Formula; Symmetry; Case; Theory; Remark; Result
H3PO4 + SiF2(OH)(OSiF3) → SiF3(OP(O)(OH)2) + SiF2(OH)2 in water; -; 1 molar in pure water, molecules treated as undissociated, explicit solvent omitted; LC-ωPBE-D3(BJ)/SMD//B3LYP-D4; checked against only a few measurements; ΔG_rxn at 25 °C 13.4 kJ mol⁻¹
gaseous Ni(MeCp)(OH)⁺; -; doublet, cation of: hydroxo(methylcyclopentadienyl)nickel; ωB97X-D3(BJ); -; E_ZPE 3.397 eV
anatase TiO2 supercell of 8 formula units with 1 Ta substituting for Ti and 1 N for O; -; most stable configuration found, fully relaxed cell, Cm symmetry, parent anatase axes a ≤ b; r2SCAN+rVV10; this method missed its lab check; "frequency of the soft mode polarized along a 249 1/cm; soft-mode frequency along the b axis 238 1/cm; c-axis soft-mode frequency 325 1/cm; relative weight of the soft mode in the phonon part of the permittivity (E ∥ a) 0.59; Δε_soft/ε_ion along b 0.53; soft-mode fraction of the ionic dielectric constant along c 0.45"
Al2Ca; #227; point defect C(i); LAK + defect scattering theory; not checked against measurements; residual resistivity per atomic percent in the dilute limit 15.9 μΩ cm per at.%
clean Si(001)-2×1, strained by +3.0% in its plane; -; reaction Sb (adatom) + Si (top layer) → Sb (top layer) + Si (adatom) (incorporation of an adatom), 2.51 nm² cell; HSE06-D3(BJ)//r2SCAN+rVV10; "not checked against measurements; a bare dimer is flat rather than buckled in some state; on this stretched face a flat dimer may be lower"; incorporation energy (negative if favourable) -0.25 eV
ruthenium aluminide (RuAl); #221; [001]-oriented step edge on the (110) face, (320) vicinal model, 10.5 Å terrace width, non-reconstructed one-layer step, energetically preferred edge termination in PBEsol halfway between the chemical potential limits, 8-coordinate Al as its lowest-coordinated atom, aluminum surplus of 0.5 atoms per edge repeat referenced to crystal and terraces; LDA on rescaled PBEsol geometries; "the same calculation in r2SCAN+rVV10 missed its lab check; the unreconstructed terrace may be unstable against steps"; "E_step per period (μ halfway between the pure-element limits) -351 meV; E_step per unit length (μ midway between the pure-element limits) -118.6 meV/Å; E_step per period (Ru-rich, μ_Ru = μ of pure Ru) -37 meV; E_step per period (Al-rich, μ_Al = μ of pure Al) -665 meV"
gaseous SiCl3; -; name: silicon trichloride; ωB97M-V//ωB97X-D3(BJ); -; "Cl 3p character of the orbital vacated on vertical ionization 38 %; Si 3p character of the orbital vacated on vertical ionization 31 %; Si 3s character of the orbital vacated on vertical ionization 26 %; contribution from outside the free atoms' occupied shells to the orbital emptied by vertical ionisation 5 %; RMS radius of the orbital vacated by vertical ionization 1.9 angstrom"
α-cristobalite SiO2(101) with 4.9 single silanols per nm²; -; "C atom (in C6H15HfO3; bonded to H, O and 2 C; one of 2 alike) of the adsorbed product of the step O-Hf(OiPr)3* + H2O → O-Hf(OH)(OiPr)2* + iPrOH (earlier: Hf(OiPr)4 monomer binds at O-H and loses OiPr as iPrOH), coverage 0.61 per nm²"; r2SCAN+rVV10; the product may have lower forms; "bond distance R(C–H) 1.10 angstrom; bond distance R(C–O) 1.42 angstrom; C–C bond length 1.52 angstrom; z − z(top heavy atom of the adsorbate-free surface) 3.0 angstrom"
Ca2N; R-3m; -; r2SCAN + Boltzmann transport with electron-phonon scattering; "this method missed its lab check; without dispersion, so weakly bound layers or chains may lie too far apart"; "phonon-limited electrical resistivity along a at 295 K 6.58 μΩ cm; phonon-limited electrical resistivity along c at 295 K 140 μΩ cm; resistivity due to phonon scattering at T = 295 K (1/σ_avg, with σ averaged over directions) 9.64 μΩ cm; phonon-limited electron mean free path at 295 K, calculated as ρλ divided by the phonon-limited resistivity 30.6 nm"
clean Pt(111) surface versus an a-SiO2 surface with 4.1 OH groups per nm²; -; initial uptake of MoOF4 with no inhibitor, at 10 Pa precursor; transition-state theory on rev-vdW-DF2//r2SCAN+rVV10 (no better than guessing on published processes); "this method missed its lab check on sticking probabilities; first steps on ideal surfaces, not a film's selectivity; one patch of a glass that a learned potential made; the limits are for a further step that takes 1 s or no time; the slab has a lower form; this approach missed its lab check on selectivity"; "lower limit of log10 of the uptake-rate ratio Pt(111)/SiO2 at 250 °C -19.3; lower limit of log10 of the uptake-rate ratio Pt(111)/SiO2 at 400 °C -17.5; lower limit of log10 of the uptake-rate ratio Pt(111)/SiO2 at 550 °C -16.3; upper bound on log10 of the uptake-rate ratio, Pt(111) to SiO2, at 250 °C -9.3; upper bound on log10 of the uptake-rate ratio, Pt(111) to SiO2, at 400 °C -7.0; upper bound on log10 of the uptake-rate ratio, Pt(111) to SiO2, at 550 °C -5.5"
clean TiN (100) facet; -; "reaction HfCl4 → HfCl3* + Cl* at a full inhibitor layer of butanal (bound by butanal → C4H7O* + ½ H2; 5.6 per nm²), less one molecule per cell,, 1.78 nm² supercell"; r2SCAN+rVV10; "not checked against measurements; from a constrained structure, not a true saddle; other bonds change too"; "saddle-point energy relative to the isolated reactants -0.69 eV; shift of the transition-state energy by the inhibitor, inhibited less uninhibited surface, each at its best site 1.36 eV"
IGZO (InGaZnO4); #10; Al(Zn)–N(O) center, row-ordered Ga/Zn, q = +1, S = 1/2, O site coordinated by 2 Ga and 2 Zn (mean distance 2.03 Å), approximately Cs symmetry; DD-PBE0 on HSE06 geometries; -; "spin population summed over all Al atoms -0.01 electrons; spin population summed over all Ga atoms -0.01 electrons; spin population summed over all In atoms 0.00 electrons; spin population summed over all N atoms 0.84 electrons; spin population summed over all O atoms 0.16 electrons; spin population summed over all Zn atoms 0.02 electrons"
S_ad on the (111) face of Cu; -; 2.0 S/nm², most stable site; rev-vdW-DF2; this method missed its lab check on pure metals; energy of adsorption per S atom from H2S gas with release of H2 gas (negative for an exothermic process) -1.26 eV
Si2N2O; Cmc21; interstitial H, charge 0, spin 1/2, about Cs symmetry, nucleus: O with 2 Si at 1.62 Å, 2.44 Å from the atom with the most spin; HSE; this charge is never the stable one; "a_iso(¹⁷O) -16.0 MHz; b(¹⁷O) in A∥ = a + 2b -3.59 MHz; ¹⁷O quadrupole coupling constant -5.41 MHz; EFG asymmetry parameter η 0.04; Voronoi atomic spin population ρ 0.020 electrons; atomic s spin population ρ_s (PAW sphere) 0.002 electrons"
free-standing (100) slab of polar orthorhombic (Pca21) HfO2 with 6 cation layers; -; pristine surfaces, 1×2 in-plane supercell, bulk polarization along c; r2SCAN+rVV10; not checked against measurements; "cation interlayer distance d_1,2, counted from the surface and averaged over the two sides of the slab 2.647 angstrom; cation interlayer distance d_2,3, counted from the surface and averaged over the two sides of the slab 2.635 angstrom; cation interlayer distance d_3,4, counted from the surface and averaged over the two sides of the slab 2.627 angstrom"
gas-phase reaction TiCp(OMe)3 + H2O → Ti(OH)(OMe)3 + CpH; -; -; transition-state theory on PBE0-D3(BJ); "not checked against measurements; the barrier from the reactants' complex may be much higher"; "log10 of the reaction frequency per molecule (s⁻¹) in 100 Pa of co-reactant at 200 °C -6.2; log10 of the reaction frequency per molecule (s⁻¹) in 100 Pa of co-reactant at 300 °C -4.7; log10 of the reaction frequency per molecule (s⁻¹) in 100 Pa of co-reactant at 400 °C -3.7"